Computed values

## NdPmO<sub>2</sub>Se [P3m1]
r2SCAN results
in-plane (ab) electron effective mass: 0.56 m_0
electron effective mass m<sub>e</sub>* along the c direction: 0.81 m_0